First-principles data

1. Mg4ZrAg5 (P4/mmm), (110) surface, 8.9 Å film: GAM (remark: doubtful) near-Fermi-level density of states (DOS, window half-width ≈ 0.2 eV) 0.644 states/eV per atom
2. monoclinic CuI2O6 (P21/m), neutral Cu interstitial (Cu_i), 36-atom simulation cell: r2SCAN+D3(BJ) total spin magnetic moment of the cell 3 Bohr magnetons, maximum atom-resolved spin moment 0.571 Bohr magnetons
3. orthorhombic Nb2CN (Imm2): DFT-PBEsol near-Fermi-level density of states (DOS, window half-width ≈ 0.4 eV) 0.493 states/eV per atom
4. trigonal CsHgInCl6(11-20) surface (P312), 10.1 Å thin film: r2SCAN+D3(BJ)+SOC (remark: doubtful: it includes the strain energy of another functional's geometry) surface energy 0.19 J m-2
5. rhombohedral Hf2AlN (R-3m): DFT-PBEsol formation energy per atom -1.10 eV atom⁻¹
6. monoclinic ordered In0.375Al0.625N (Cm), Sc-for-In substitution (Sc_In) (site 3 of 3), 1 out of 9: DFT-r2SCAN lattice parameter a 12.00 Å, unit cell dimension b 3.245 Å, unit cell dimension c 11.38 Å, mean distance between the dopant and its 4 nearest neighbours 2.056 Å, change in average atomic volume -0.342 %
7. Ti3Se2S3Te (P1): BEEF-vdW calculated band-gap energy 0.00 eV
8. Zr3Se4Te2, neutral missing Se atom (v_Se) (site 2 of 2) in a sheet, 27 atoms per supercell, pure elements as reference: DFT (LDA) (remark: doubtful: it includes the strain energy of another functional's geometry) E_f 2.89 eV
9. Ca2PdCuAl4 (Amm2), (010) surface, 10.4 Å film: DFT-PBEsol near-Fermi-level density of states (DOS, window half-width ≈ 0.2 eV) 0.521 states/eV per atom
10. cubic Mn2RuSn(1 1 0) surface (F-43m), 8.6 Å thin film: DFT (LDA) (remark: doubtful) near-Fermi-level density of states (DOS, window half-width ≈ 0.2 eV) 0.914 states/eV per atom, spin polarization near EF 4.01 %, maximum atom-resolved spin moment 3.114 Bohr magnetons
11. CaMgS2O8 (P-3m1): DFT-r2SCAN lattice parameter a 5.076 Å, unit cell dimension c 6.597 Å, D_calc 2.894 g/cm^3, mean NN distance 1.601 Å, mean bond length at the S site for 4-fold coordination 1.470 Å
12. EuAgSeF, (101) surface slab, around 11 angstroms thick, outermost selenium swapped out for sulfur: DFT-HSE06 E_vac − E_VBM 4.67 eV
13. orthorhombic TaAl2 (Pnma), neutral O interstitial (O_i), 24-atom simulation cell: DFT (LDA) near-Fermi-level density of states (DOS, window half-width ≈ 0.4 eV) 0.391 states/eV per atom
14. HfZrNb4Al8 (P4/mmm): SevenNet-0 (machine-learned potential) formation energy per atom -0.39 eV atom⁻¹
15. cubic Sc6Sn2N (Fm-3m): DFT-PBEsol near-Fermi-level density of states (DOS, window half-width ≈ 0.2 eV) 1.043 states/eV per atom, Hill shear modulus 44.53 GPa, Hill Young's modulus EH 114.1 GPa, elastic tensor component C11 126.0 GPa, elastic tensor component C12 67.50 GPa, elastic tensor component C44 58.99 GPa
16. BaOsF6 (R-3), (11-20) surface, 3.7 Å film: DFT-r2SCAN surface energy 0.28 J m-2
17. Li4OCl2 (I4/mmm): LAK calculated band-gap energy 6.21 eV
18. CdHg5Te6 (P1), Au substituting for Hg (site 3 of 5), 1 in 10: DFT-r2SCAN energy of substitution 0.72 eV
19. CsLaTe2 (R-3m): DFT-r2SCAN formation energy per atom -1.78 eV atom⁻¹
20. orthorhombic La2Zn3Ga4Sn (C222), Al-for-Ga substitution (Al_Ga) (site 2 of 3), 1 out of 12: DFT-HSE06 near-Fermi-level density of states (DOS, window half-width ≈ 0.4 eV) 0.241 states/eV per atom
21. monoclinic gallium sesquiselenide (C2/m): HSE06+D3(BJ) electron effective mass m* 0.17 m_0
22. orthorhombic Hf3AlN (Cmcm): OFR2 near-Fermi-level density of states (DOS, window half-width ≈ 0.4 eV) 0.498 states/eV per atom
23. trigonal NiCu5(11-20) surface (P-3m1), 3.8 Å thin film: DFT-HSE06 (remark: doubtful) near-Fermi-level density of states (DOS, window half-width ≈ 0.2 eV) 0.281 states/eV per atom
24. IrZnGa4 (I4/mcm), neutral Ir vacancy, 24-atom cell: r2SCAN+SOC near-Fermi-level density of states (DOS, window half-width ≈ 0.4 eV) 0.376 states/eV per atom